## reaction Rh(CH2CHCHCH2)(Cp)* → Rh(Cp)* + CH2CHCHCH2* on Rh(111) precovered with 10.2 O per nm², 1.57 nm² cell
optB88-vdW//rev-vdW-DF2 results
remark: the same calculation in rev-vdW-DF2 missed its lab check on clean surfaces' barriers; DFT didn't follow the whole path; the clean surface's value is doubtful; it binds differently on the clean surface
energy of the transition state less that on the clean surface, both relative to the gas: 1.40 eV

## reaction Mo(PhMe)2* → Mo(cyclo[C(CH2)CHCHCHCHCH])(PhMe)* + H* on Mo(110) precovered with 1.1 PhMe per nm², 1.75 nm² cell
RPBE//rev-vdW-DF2 results
remark: the barrier may be far too high, as the path may not begin at the reactant's lowest pose
energy of the transition state less that on the clean surface, both relative to the gas: 0.52 eV

## the reaction O2* → 2 O* on Ru(10-15) precovered with 1.2 dmbd per nm², 1.69 nm² cell, dmbd: 2,3-dimethylbutadiene
r2SCAN+rVV10//rev-vdW-DF2 results
remark: the same calculation in rev-vdW-DF2 missed its lab check on clean surfaces' barriers; the clean surface's value is doubtful; the clean surface's cell may differ in width
energy of the transition state less that on the clean surface, both relative to the gas: -0.05 eV

## reaction Ir(EtCp)(cod)* → Ir(cyclo[C(CHCH3)CHCHCHCH])(cod)* + H* on Ir(211) precovered with 5.5 H per nm², 1.82 nm² cell, cod: 1,5-cyclooctadiene
optB88-vdW//rev-vdW-DF2 results
remark: the same calculation in rev-vdW-DF2 missed its lab check on clean surfaces' barriers; the clean surface was searched harder than the layer
energy of the transition state less that on the clean surface, both relative to the gas: 1.38 eV

## AlCl2–Cl bond-breaking step AlCl3* → AlCl2* + Cl* on Al-terminated RuAl(100) with 2.5 acac nm⁻² preadsorbed, 1.61 nm² cell, acac: acetylacetonate
RPBE//rev-vdW-DF2 results
remark: the saddle has no imaginary mode on a rigid slab; it binds differently on the clean surface; the clean surface's cell may differ in width; the clean surface's value is doubtful
energy of the transition state less that on the clean surface, both relative to the gas: 0.79 eV

## chlorine transfer to the surface (Ti(CH<sub>3</sub>)Cl<sub>3</sub>* → Ti(CH<sub>3</sub>)Cl<sub>2</sub>* + Cl*) on Si-terminated C54-TiSi<sub>2</sub>(111) with an initial Ti adatom density of 17.6 nm⁻², 1.36 nm² cell
RPBE//rev-vdW-DF2 results
remark: the program warned about an electronic state; the clean surface's value is doubtful
energy of the transition state less that on the clean surface, both relative to the gas: -4.57 eV